Calculated properties

[PBEsol] Fe4Ga4N (I4/mmm, no. 139) (remark: doubtful: the cell and its end members may not have kept one structure): mixing energy relative to Fe8N and Ga8N in the I4/mmm structure = 51.87 meV per atom
[OFR2] Fe5Ga3N (I4mm, no. 107) (remark: doubtful: it includes the strain energy of another functional's geometry): mixing energy relative to Fe8N and Ga8N in the I4/mmm structure = -91.84 meV per atom